Calculated properties

Calculations on monoclinic TiCd2GeO6(2 0 1) surface (P2_1/c, No. 14) with r²SCAN yield a surface formation energy of 0.96 J m⁻². With r²SCAN, we obtain for cubic Al4Co3Li (Im-3m, No. 229) an elastic shear modulus of 88 GPa and a modulus of elasticity of 220 GPa. With r²SCAN, we obtain for monoclinic Mn15BaS16 (Cm, No. 8) a ΔHf of -1.17 eV per atom. Calculations on hexagonal Cu2GeO3 (P6_3/m, No. 176) with r²SCAN yield a ΔHf of -1.01 eV per atom. Calculations on orthorhombic Al2SiCN2 (Cmc2_1, No. 36) with HSE06 yield a ΔHf of -1.06 eV per atom. With HSEsol, we obtain for Ca5Ag12CdTe12 (P-31m) an atomic volume of 26.3 Å^3/atom. With r²SCAN+rVV10, we obtain for trigonal SnCa2ON2 (P-3m1, No. 164) a ΔHf of -1.56 eV per atom. Calculations on monoclinic Sb2SeS2(4 0 1) surface (C2/m, No. 12) with r²SCAN+rVV10 yield a surface formation energy of 0.20 J m⁻². With a search for other structures (r²SCAN, from learned potentials' guesses), we obtain for tetragonal SnBeLiPN4 (I-4, No. 82) an energy of the lowest-lying other polymorph found by crystal structure prediction with respect to the given structure of 13 meV/atom. With r²SCAN, we obtain for rhombohedral GaNiGe(0001) surface (R-3m, No. 166) a ΔE_ads(CO) at the r²SCAN level of -0.78 eV. With r²SCAN+rVV10, we obtain for monoclinic Sb4Te3Se3(4 0 -1) surface (Cm, No. 8) a surface formation energy of 0.31 J m⁻². With r²SCAN, we obtain for trigonal Tl2Zr2N (P-3m1, No. 164) a ΔHf of -0.74 eV per atom. With r²SCAN+rVV10, we obtain for rhombohedral Nb20Sc4S41 (R3m, No. 160) (remark: the magnetic order is undecided) a maximum atomic magnetic moment μ_max of 0.12 μB, a magnetization of 0.02 T and an abs((N_↑ − N_↓)/(N_↑ + N_↓)) at EF of 7 %. With r²SCAN, we obtain for tetragonal Ni2YbAs2(1 0 1) surface (P4/nmm, No. 129) (no spin) a surface formation energy of 0.99 J m⁻². With HSE06, we obtain for monoclinic Ta9Y7O33 (Cm, No. 8) a ΔHf of -3.29 eV per atom. Calculations on cubic Co2Mg3Ge (Fd-3m, No. 227) with r²SCAN yield a crystallographic density Dx of 4.66 g/cm³, an energy relative to competing phases of 80 meV/atom, an atomization energy per atom of 3.17 eV per atom and an electronic DOS g(EF) of 0.44 per eV per atom. Calculations on Ca3PbTi4O12 (R-3) with r²SCAN yield an elastic shear modulus of 37 GPa and a modulus of elasticity of 89 GPa. Calculations on (As2H4)(H2S)6(As4S4)4 (P1) with r²SCAN+rVV10 yield a crystallographic density Dx of 2.94 g/cm³, an energy relative to competing phases of 28 meV/atom and an atomization energy per atom of 2.99 eV per atom. With r²SCAN+rVV10, we obtain for triclinic UV2O10Se(1 0 -1) surface (P-1, No. 2) an ionisation energy of 8.19 eV. With HSE06, we obtain for orthorhombic Sr3TeSe2 (Immm, No. 71) a theoretical direct gap Eg^dir of 3.12 eV and a theoretical energy gap including spin-orbit interaction of 2.49 eV. As measured, Ni0.75Pt0.25 (alloy) has a saturation moment per atom of 0.44 μB. Calculations on Ni3Pt (P63/mmc) with r²SCAN yield a maximum atomic magnetic moment μ_max of 0.88 μB, a magnetization of 0.69 T, an abs((N_↑ − N_↓)/(N_↑ + N_↓)) at EF of 69 % and a magnetic energy difference ΔE = E_other − EFM (lowest-energy other order) of 48 meV per magnetic atom. With r²SCAN, we obtain for the (302) surface of CaSc2S4 (Pnma) a surface formation energy of 0.75 J m⁻². Calculations on La2NiO4 (P42/ncm) with HSE06 yield a total magnetic moment per atom of 0.00 μB per atom. With HSE06, we obtain for PbSn7Te8 (Pmmm) (remark: without spin-orbit coupling) a theoretical Eg of 0.21 eV.